First-principles data

BaGa2Si2 in Cmcm, neutral O interstitial, 30-atom cell by DFT-PBEsol => density of states within about 0.4 eV of the Fermi level 0.186 states/eV per atom
(10-10)-oriented Al3PtY3Ge2 surface in P-62m, no. 189, slab thickness = 12.0 Å by r2SCAN+D3(BJ)+SOC => density of states within about 0.2 eV of the Fermi level 0.207 states/eV per atom
VNb4C2N3 in P3m1, no. 156, neutral missing Nb atom (Va_{Nb}) (site 4 of 4), 40 atoms/cell by GAM => density of states within about 0.4 eV of the Fermi level 0.448 states/eV per atom
NiBi2O6 in P42/mnm, (001) surface, 9.8 Å film by DFT (LDA) => work function 5.35 eV
V2Mo5 in C2/m by DFT-PBEsol => density of states within about 0.2 eV of the Fermi level 0.560 states/eV per atom
Sn5Ge7 in P3, Ga substituting for Sn (next to 1 Ge and 3 Sn), 1 in 15 by hybrid DFT (HSE06) => density of states within about 0.4 eV of the Fermi level 0.114 states/eV per atom
TaBa2N3 in C2/c, no. 15, C on the N site (CN) (site 1 of 4), 1 of 12 replaced by DFT (r2SCAN) => calculated widest gap near the Fermi level 1.428 eV, calculated gap between filled and empty levels 0.296 eV
AlSiP3 in Pnma, (100) surface, 5.9 Å film by PBEsol+D3(BJ) (remark: doubtful: it includes the strain energy of another functional's geometry) => surface energy 0.92 J/m²